At the HSE06 on r2SCAN geometries level, 1/3[-1-123](11-22) slip in GaAs (P6_3mc) (between atomic planes 1.28 Å apart) (remark: not checked against measurements) shows an unstable stacking-fault energy, relaxed only along the normal of 1850 mJ/m². According to HSE06 on r2SCAN geometries, 1/3[-12-10](10-10) slip in GaP (P6_3mc) (between atomic planes 1.11 Å apart, between its closer planes) (remark: not checked against measurements) has an unstable stacking-fault energy, relaxed only along the normal of 2061 mJ/m². At the r2SCAN meta-GGA level, slip by 1/3[-12-10] on (10-10) in InN (P63mc) (between atomic planes 2.01 Å apart, under 3% compressive strain along the plane's normal, counting the work against that constant stress) (remark: not checked against measurements) shows an unstable stacking-fault energy, relaxed only along the normal of 1581 mJ/m², a u_max/u_slip on the γ-line, with relaxation only perpendicular to the slip plane of 0.5 and an ideal shear strength (atoms relaxed only normal to the slip plane) of 14.72 GPa. According to HSE06 on r2SCAN geometries, 1/6[11-2](111) slip in BAs (F-43m) (in the glide set, under 2% compressive biaxial strain in the plane) (remark: not checked against measurements) has an unstable stacking-fault energy, relaxed only along the normal of 2826 mJ/m² and a GSFE at full slip (normal relaxation only) of 7.5 mJ/m². At the HSE06 on r2SCAN geometries level, slip by 1/3[2-1-10] on (0001) in CdSe (P63mc) (in the shuffle set) (remark: not checked against measurements) shows a γ_us (normal and lateral relaxation) of 479 mJ/m². At the LDA on r2SCAN geometries level, shear displacement by [010] across the (001) plane in NbP (I4_1md) (between atomic planes 1.91 Å apart) (remark: not checked against measurements) shows an unstable stacking-fault energy, relaxed only along the normal of 2173 mJ/m². At the r2SCAN meta-GGA level, 1/3[-12-10](10-10) slip in Os (P6_3/mmc) (under 2% tensile biaxial strain in the plane) (remark: not checked against measurements) shows an unstable stacking-fault energy, relaxed only along the normal of 1708 mJ/m², a u_max/u_slip on the γ-line, with relaxation only perpendicular to the slip plane of 0.44 and an ideal shear strength (atoms relaxed only normal to the slip plane) of 24.40 GPa. At the LDA on r2SCAN geometries level, 1/2[110](001) slip in ZrN (Fm-3m) (remark: not checked against measurements) shows an unstable stacking-fault energy, relaxed only along the normal of 2775 mJ/m². At the PBEsol on r2SCAN geometries level, 1/2[1-10](111) slip in CdTe (F-43m) (in the shuffle set, with 2×10²⁰ free holes per cm³) (remark: not checked against measurements) shows a γ_us (normal and lateral relaxation) of 387 mJ/m². At the PBEsol on r2SCAN geometries level, slip by [0001] on (11-20) in HfB2 (P6/mmm) (between atomic planes 1.57 Å apart) (remark: not checked against measurements) shows a γ_us (normal and lateral relaxation) of 3701 mJ/m². According to r2SCAN meta-GGA, slip by 1/6[11-2] on (111) in Si (Fd-3m) (in the glide set) (remark: not checked against measurements) has an unstable stacking-fault energy, relaxed only along the normal of 1912 mJ/m², a u_max/u_slip on the γ-line, with relaxation only perpendicular to the slip plane of 0.5, an ideal shear strength (atoms relaxed only normal to the slip plane) of 28.63 GPa and a GSFE at full slip (normal relaxation only) of 54.6 mJ/m². At the PBEsol on r2SCAN geometries level, 1/2[1-10](111) slip in Pd (Fm-3m) (remark: not checked against measurements) shows an unstable stacking-fault energy, relaxed only along the normal of 570 mJ/m².